First-principles data

Crystal	Space group	System	Functional	Magnetization M [Bohr magnetons per atom]
RbErS2	R-3m	at 6 GPa	LDA (VWN)	0.75